At the PBEsol on HSE06 geometries level, Hf on Al's site next to Mg on Al's site in wurtzite AlN [P63mc] (charge -1, spin 1/2, about Cs symmetry, nucleus: Al with 4 N at 1.87 to 1.91 Å, 3.25 Å from the atom with the most spin) (remark: the isotropic part lacks core polarization) shows a ²⁷Al Fermi contact coupling A_iso of 47.5 MHz and a ²⁷Al dipolar hyperfine coupling b (A∥ = a_iso + 2b) of 1.50 MHz.